First-principles data

When a 2D sheet of GeTe is calculated with GGA-PBE, the electron affinity (EA) is 3.38 eV.